Computed values

a-InGaZnO (In:Ga:Zn = 2:1:3), Zn atom (bonded to 4 O; 3.88 Å from the defect) at an O vacancy (charge +2; the missing O was bonded to 1 In, 1 Ga and 2 Zn; nearest metals Zn at 2.1 Å, Zn at 2.3 Å, In at 2.4 Å, Ga at 2.4 Å and Zn at 3.3 Å) by r2SCAN (remark: such values missed their lab check; a learned potential made the glass) => quadrupole coupling C_Q of ⁶⁷Zn -31.0 MHz, field-gradient asymmetry η 0.71